DFT results

When BaInGaO₄ (Imma) is calculated with GGA-PBEsol (remark: doubtful: the cell and its end members may not have kept one structure), the mixing energy relative to BaIn₂O₄ and BaGa₂O₄ in the Fd3̄m structure is -0.409 meV/atom.